Computed values

Pt5Ag (space group P4/mmm), neutral V(Ag), in the platinum-rich limit, using a cell of 24 atoms
functional: r2SCAN+SOC
remark: doubtful: it includes the strain energy of another functional's geometry
E_form: 1.4 eV

ordered In0.375Ga0.125Al0.5As (space group Pm), neutral V(As) (site 8 of 8), 32-atom supercell, referenced to the pure elements
functional: PBEsol
E_form: 2.7 eV

ordered Hf0.8Zr0.2C (space group I4/mmm), neutral Hf(i), 50-atom supercell, referenced to the pure elements
functional: HSE06
remark: doubtful: it includes the strain energy of another functional's geometry
E_form: 10.0 eV

Hf2V2C3N (space group Pmmm), neutral v(V) (next to 4 C and 2 N), 32-atom supercell, referenced to the pure elements
functional: PBEsol
E_form: 3.8 eV